t-ZrO$_{2}$, substitutional F impurity at the O site (FO) | DD-RSH-CAM (remark: this method missed its lab check) | transition level ε(+1/-1) measured from the VBM: 6.05 eV | transition level ε(+1/-1) measured down from the CBM: 0.62 eV
c-BN, B-on-N antisite defect (BN), ground-state structure at each charge state q | HSE06 (remark: not checked against measurements) | principal value of the isotropic elastic dipole tensor, P, for q = -2 and E$_{F}$ = E$_{VBM}$ (positive = expansive): 14.1 eV
zinc-blende GaP (F-43m), C on P's site, charge -1, no free-carrier scattering | HSE06 (partly with r²SCAN force constants) + T-matrix and Boltzmann transport (remark: the same calculation in r2SCAN missed its lab check on dopants that give free carriers; the defect's scattering is probably a little low) | defect density threshold for 10% suppression of κ$_{ph}$ at T = 300 K: 2.8e+19 per cm³ | defect density threshold for 50% suppression of κ$_{ph}$ at T = 300 K: 4.1e+20 per cm³
Al substituting for Co at the CoAl(110)/Si-terminated 3C-SiC(111) coincidence interface, 8:11 surface-cell coincidence at 12.4° rotation, SiC strained by 3.1% and -3.3%, one antisite atom per 0.90 nm² | PBEsol (remark: the same calculation in r2SCAN missed its lab check; an idealized interface, with no sites tried inside the SiC; the host has moments that may be an artifact; the interface was relaxed in a higher electronic state; includes a transfer of charge that parted faces wouldn't have) | antisite-induced change in W$_{sep}$ per atom, Rice–Wang thermodynamic model, antisite on the SiC fracture surface (negative if embrittling): -1.52 eV